1. Li2MgSiTe4 (I-4, no. 82), gap: HSE06, wavelength: 248, thickness: 500: r2SCAN with independent particles and HSE06's gap spread in the absorption edge across light polarizations 0.09 eV, linear absorption coefficient at a wavelength of 248 nm 79.74 per μm, theoretical maximum solar cell efficiency for a film 500 nm thick 6.0 %, ion-clamped dielectric constant within the independent-particle approximation (IPA) 5.63
2. tantalum vanadium oxide Ta2V4O9 (P-3c1, no. 165): r2SCAN+U with independent particles and r2SCAN+U's gap spread in the absorption edge across light polarizations 0.05 eV, ion-clamped dielectric constant within the independent-particle approximation (IPA) 6.57, linear absorption coefficient at a wavelength of 589 nm 22.21 per μm, theoretical maximum solar cell efficiency for a film 50 nm thick 21.4 %